transition-state theory on HSE06-D3(BJ)//r2SCAN+rVV10 predicts that the reaction [C2H3O2]* + AlMe3 → Me* + [C2H3O2]AlMe2 (AlMe3 = trimethylaluminium) at a full inhibitor layer of acetic acid (bound by AcOH + OH* → C2H3O2* + H2O; 3.4 per nm²), less one molecule per cell, on amorphous SiO2 with 4.1 OH per nm² (1.45 nm² cell, gas at 10 Pa) (remark: not checked against measurements; from a constrained structure, not a true saddle; one patch of a glass that a learned potential made; the slab has a lower form; with estimated vibrations) has a log10(k/s⁻¹) from the adsorbed state at 250 °C of 2.0.

transition-state theory on rev-vdW-DF2//r2SCAN+rVV10 predicts that the reaction O-H* + MoO2Cl2 → O-MoOCl2(OH)* on amorphous HfO2 with 6.7 OH per nm² (1.19 nm² cell, gas at 10 Pa) (remark: this method missed its lab check on sticking probabilities; a higher saddle may lie on the way; one patch of a glass that a learned potential made; with estimated vibrations) has a log10(k/s⁻¹) from the adsorbed state at 250 °C of 10.5.

transition-state theory on rev-vdW-DF2//r2SCAN+rVV10 predicts that the reaction SiCl4 → SiCl3* + Cl* (opening one of the surface's Si-Si bonds) on Si(100) (2×1) reconstructed surface with every dimer atom capped by one H (A = 1.18 nm², P = 10 Pa) (remark: this method missed its lab check on sticking probabilities; other bonds change too; with estimated vibrations) has a log10(k/s⁻¹) from the adsorbed state at 250 °C of -6.5.

transition-state theory on ωB97M-V//r2SCAN+rVV10 gives the reaction N-H* + Ru(tmm)(CO)3 → N-Ru(CO)3(tmm·H)* (Ru(tmm)(CO)3 = tricarbonyl(trimethylenemethane)ruthenium) at a full inhibitor layer of acetylacetone (enol) (bound by Hacac + NH2* → C5H7O2* + NH3; 3.4 per nm²) on amorphous Si3N4 with 4.3 NH2 and 4.3 NH per nm² (1.16 nm² cell, gas at 10 Pa) (remark: not checked against measurements; from a constrained structure, not a true saddle; its edge-sharing tetrahedra may be unusually reactive; one patch of a glass that a learned potential made; the slab has a lower form; with estimated vibrations) a log10(k/s⁻¹) from the adsorbed state at 250 °C of -24.8.

transition-state theory on optB88-vdW//r2SCAN+rVV10 predicts that the reaction acetone → C3H5O* + H* (as an enolate) on amorphous Al2O3 with 7.2 OH per nm² (1.11 nm² cell, gas at 10 Pa) (remark: r2SCAN+rVV10 missed its lab check on sticking probabilities; a lower path may exist; includes a surface proton's move; one patch of a glass that a learned potential made; other bonds change too; the slab has a lower form; with estimated vibrations) has a log10(k/s⁻¹) from the adsorbed state at 250 °C of 2.9.

transition-state theory on rev-vdW-DF2//r2SCAN+rVV10 predicts that the reaction BuPO3H2 → C4H10O3P* + H* (by C-H scission; BuPO3H2 = butylphosphonic acid) on bare Co(0001) slab (A = 1.47 nm², P = 10 Pa) (remark: this method missed its lab check on sticking probabilities; with estimated vibrations) has a log10(k/s⁻¹) from the adsorbed state at 250 °C of 5.8.

transition-state theory on rev-vdW-DF2//r2SCAN+rVV10 predicts that the reaction pyridine → C5H4N* + H* (by C-H scission) on disordered RuO2 layer on Ru(0001), with 3.8 OH per nm² (a model of ruthenium's native oxide) (1.57 nm² cell, gas at 10 Pa) (remark: this method missed its lab check on sticking probabilities; includes a rearrangement of the surface; its electronic state is in doubt; one patch of a glass that a learned potential made; with estimated vibrations) has a log10(k/s⁻¹) from the adsorbed state at 250 °C of -0.4.

transition-state theory on optB88-vdW//r2SCAN+rVV10 predicts that the reaction Ru(EtCp)2 → Ru(EtCp)* + EtCp* (Ru(EtCp)2 = bis(ethylcyclopentadienyl)ruthenium) at a full inhibitor layer of trimethoxy(propyl)silane (bound by Si(nPr)(OMe)3 → SiC5H13O2* + CH2O* + ½ H2; 2.0 per nm²) on bare W(110) slab (A = 1.48 nm², P = 10 Pa) (remark: not checked against measurements; a structure isn't fully relaxed; from a constrained structure, not a true saddle; includes a rearrangement of the surface; the inhibitors move aside, over an unknown barrier; with estimated vibrations) has a log10(k/s⁻¹) from the adsorbed state at 250 °C of -27.9.